{"formula": "Mg-Zn-Ga compound MgZnGa₃", "sg": "P2₁/m", "xc": "r2SCAN", "unscreened plasma frequency [eV]": 7.08, "Fermi-surface rms average of v_F [×10⁵ m/s]": 10.3, "λ × ρ_0 [×10⁻¹⁶ Ω m²]": 10.5, "min. plasma freq. [eV]": 6.23, "largest principal plasma frequency [eV]": 8.07, "ρλ along the most favorable axis [×10⁻¹⁶ Ω m²]": 8.40}